Simulation summary

- Sr2La2Sb3 (space group I-4): DFT (r2SCAN) formation energy -1.32 eV per atom